DFT results

compound & case & theory & remark & result \\
\hline
4-layer MoS$_{2}$ with AbA CaC AbA BaB stacking & stacking listed bottom to top, anions in uppercase & optB86b-vdW & not checked against measurements & theoretical band gap 1.02 eV \\
B-substituted Al$_{0.67}$Sc$_{0.33}$N in the layered hexagonal phase, kept flat, with B at 16.7% cation-site occupancy & on a wurtzite-phase (0001) template at +1% epitaxial strain, single quasirandom Al$_{24}$Sc$_{16}$B$_{8}$N$_{48}$ supercell & r2SCAN+rVV10 & the same calculation in HSE06 missed its lab check & theoretical band gap (counting any defect levels) 1.94 eV \\
cubic rocksalt (B1) Al$_{0.83}$Sc$_{0.17}$N with 8.33% gadolinium substitution on the cation sublattice & σ = 0, single SQS configuration, Al$_{36}$Sc$_{8}$Gd$_{4}$N$_{48}$ & PBEsol & the same calculation in HSE06 missed its lab check; 4f levels left out & theoretical band gap (counting any defect levels) 1.25 eV \\
Sn:HfO$_{2}$ in the non-polar Pbcn phase, 6.25% Sn on cation sites & σ = 0, single SQS configuration, Hf$_{30}$Sn$_{2}$O$_{64}$ & HSE06 on r2SCAN+rVV10 geometries & not checked against measurements & theoretical band gap (counting any defect levels) 6.10 eV \\
wurtzite GaN co-doped with Mg on 4.17% of cation sites and O on 4.17% of anion sites & σ = 0, single SQS configuration, Ga$_{46}$Mg$_{2}$N$_{46}$O$_{2}$ & HSE06 on r2SCAN+rVV10 geometries & this method missed its lab check & theoretical band gap (counting any defect levels) 3.18 eV \\
3-layer stack of GaSe in AbbA BccB CbbC stacking & stacking listed bottom to top, anions in uppercase & HSE06 on r2SCAN+rVV10 geometries & not checked against measurements & theoretical band gap 2.25 eV \\
Si-substituted Pca2₁ Hf$_{0.5}$Zr$_{0.5}$O$_{2}$, 6.25% of cation sites & film constrained in plane to the (001) net of the polar phase, biaxially strained by 0%, own lowest-energy orientation, alloy modeled by one Hf$_{15}$Zr$_{15}$Si$_{2}$O$_{64}$ SQS & HSE06 on r2SCAN+rVV10 geometries & not checked against measurements & theoretical band gap (counting any defect levels) 5.64 eV \\
monoclinic ZrO$_{2}$, space group P21/c, anion-doped with nitrogen (6.25% of anion sites) and containing 3.12% compensating oxygen vacancies & supercell of Zr$_{32}$O$_{58}$N$_{4}$, σ$_{ij}$ = 0 for all components & HSE06 & not checked against measurements & theoretical band gap (counting any defect levels) 4.43 eV \\
4-formula-unit SrTiO$_{3}$ perovskite supercell with 1 Zr substituted for Ti & (001) film, +1% epitaxial strain, P1 structure & DD-PBE0 on r2SCAN+rVV10 geometries & not checked against measurements; for one orientation of the dopants & theoretical band gap 4.20 eV \\
rock-salt MgO & (001) film at +1% biaxial strain, space group I4/mmm & DD-PBE0 on r2SCAN+rVV10 geometries & not checked against measurements & theoretical band gap 7.91 eV \\
rutile TiO$_{2}$ with 1 Sc_Ti and 1 H_i per 16-f.u. cell & space group P1, fully optimized lattice, most stable atomic arrangement found & HSE06 on r2SCAN+rVV10 geometries & not checked against measurements; the rutile cell can't hold a distortion that may lower it & theoretical band gap 3.47 eV \\
polar orthorhombic (Pca21) Hf$_{0.5}$Zr$_{0.5}$O$_{2}$ with Al on 6.25% of the cation sites and compensating vacancies on 1.56% of the O sites & film constrained in plane to the (111) net of the polar phase, biaxially strained by +1%, own lowest-energy orientation, alloy modeled by one Hf$_{15}$Zr$_{15}$Al$_{2}$O$_{63}$ SQS & HSE06 on r2SCAN+rVV10 geometries & not checked against measurements & theoretical band gap (counting any defect levels) 5.10 eV \\
monoclinic (P21/c) ZrO$_{2}$ with Ta on 6.25% of cation sites and N on 3.12% of anion sites & σ = 0, single SQS configuration, Zr$_{30}$Ta$_{2}$O$_{62}$N$_{2}$ & HSE06 & not checked against measurements & theoretical band gap (counting any defect levels) 4.77 eV \\
a 3-layer stack of WSe2 in AbA BcB CbC stacking & sites lettered from the bottom, anions in capitals & rev-vdW-DF2 & not checked against measurements & theoretical band gap 1.16 eV \\
polar orthorhombic (Pca21) Hf$_{0.5}$Zr$_{0.5}$O$_{2}$ with Al on 18.8% of the cation sites and compensating vacancies on 4.69% of the O sites & σ = 0, single SQS configuration, Hf$_{13}$Zr$_{13}$Al$_{6}$O$_{61}$ & HSE06 on r2SCAN+rVV10 geometries & not checked against measurements & theoretical band gap (counting any defect levels) 5.47 eV \\
t-phase HfO$_{2}$ (space group P42/nmc) with 6.25 cation% Si & film constrained in plane to the (111) net of the polar phase, biaxially strained by +2%, own lowest-energy orientation, alloy modeled by one Hf$_{30}$Si$_{2}$O$_{64}$ SQS & HSE06 on r2SCAN+rVV10 geometries & not checked against measurements; the tetragonal cell is distorted, and is tetragonal only on average & theoretical band gap (counting any defect levels) 6.19 eV \\